Calculated properties

PBEsol predicts that MgGe3S2Se2 (space group R-3m) has a lowest optical phonon at the zone centre (negative if imaginary) of -31.45 cm⁻¹.
r²SCAN predicts that ordered GeS₀.₂₅Se₀.₂₅Te₀.₅ (space group R3̄m, no. 166) has a lowest optical phonon at the zone centre (negative if imaginary) of -135.4 cm⁻¹.
PET-OMat-S (machine-learned potential) gives Pb₃Ge₂Sn (space group P3m1, no. 156) a lowest optical phonon at the zone centre (negative if imaginary) of 13.25 cm⁻¹.
PBEsol gives Hf₂RhNiCu₂Al₂ (space group P4̄m2, no. 115) a lowest optical phonon at the zone centre (negative if imaginary) of 53.36 cm⁻¹, a resistivity from phonons at 300 K (in the basal plane) of 54.77 μΩ cm, a resistivity from phonons at 300 K (along c) of 48.04 μΩ cm, an electron-phonon coupling constant λ of 0.676 and an electrons' mean free path at 300 K of 2.877 nm.